Computed values

compound  space group  system  functional  V/N [Å^3/atom]
LiAg2TaSe4  I-4  -1.5% uniaxial strain along [100]  GGA-PBEsol  25.1